GFN1-xTB (tight binding) predicts that GeSi5C2 (space group Pmm2) (+0.5% isotropic strain within the (001) plane) has an energy relative to the unstrained cell of 0.516 meV/atom and a mean in-plane stress, positive in tension of 1.048 GPa.

PET-MAD-S 1.6+D3(BJ) (machine-learned potential) predicts that ZnSiN2 (zinc silicon nitride) (space group R3m) (+1.6% biaxial strain parallel to (0001), zero out-of-plane strain) has an energy relative to the unstrained cell of 7.540 meV/atom and a mean in-plane stress, positive in tension of 7.064 GPa.

DFT (PBEsol) predicts that the hafnium zirconium selenide HfZr4Se10 (space group R-3m) has a density of states within about 0.4 eV of the Fermi level of 0.356 states/eV per atom.

r2SCAN+rVV10 gives intermetallic TiTaAl2 (space group Pmmm) a volume of 16.2 Å³/atom.

MACE-MPA-0 (machine-learned potential) gives W3MnCo4P4 (space group Pm) (+1.6% biaxial strain in the (010) plane) an energy relative to the unstrained cell of 5.789 meV/atom and a mean in-plane stress, positive in tension of 4.748 GPa.

DFT (PBEsol) gives Mn6AlIn (space group Pm-3) a density of states within about 0.2 eV of the Fermi level of 1.441 states/eV per atom, a spin polarisation near the Fermi level of 29.92 % and a largest spin moment on one atom of 0.577 μB.

rev-vdW-DF2 predicts that ScGe2SbSe5 (space group P3m1) (+1.5% [1-100] uniaxial strain) has a mean transverse strain of -0.379 %.

rSCAN gives CoAl (cobalt aluminide) (space group Pm-3m) (at the lattice parameters of RhAl) (remark: doubtful) a spin polarisation near the Fermi level of -14.35 %.

SevenNet-l3i5 (machine-learned potential) gives the cadmium indium aluminum oxide Cd3InAlO6 (space group R3m) a volume of 14.6 Å³/atom.

DFT (PBEsol) predicts that SiO2 (space group P6222) has an energy relative to the P212121 structure of 6.86 meV/atom.

PET-OMat-S (machine-learned potential) predicts that LiGeTaO5 (space group C2/c) (+1.2% uniaxial strain along [010]) has an energy relative to the unstrained cell of 0.864 meV/atom and a uniaxial stress, positive in tension of 1.764 GPa.

PBE+D3 gives orthorhombic perovskite sodium magnesium fluoride (+1.5% [100] uniaxial strain) an energy relative to the unstrained cell of 0.918 meV/atom and a uniaxial stress, positive in tension of 1.581 GPa.

PET-OMat-S (machine-learned potential) predicts that an ultrathin sheet of VS2 (vanadium disulfide) (-3% in-plane uniaxial strain perpendicular to the shortest lattice vector) has an energy relative to the unstrained cell of 7.437 meV/atom and a uniaxial stress, positive in tension of -2.780 N/m.

PBE0 predicts that the scandium titanium oxide Sc2Ti2O7 (space group C2/m) (+1.5% isotropic strain within the (010) plane) has a computed band gap of 6.13 eV.

PBE+D3(BJ) gives Cd2STe (space group P3m1) (P3m1 order with 12% unlike pairs) an energy relative to the P3m1 order with 25% unlike pairs of -0.674 meV/atom.

DFT (PBEsol) predicts that the vanadium niobium oxide VNbO4 (space group P-4m2) (at the lattice parameters of ScNbO4) has a mean distance to the nearest neighbour of 1.974 Å and a mean distance from the V site to its 4 nearest neighbours of 1.988 Å.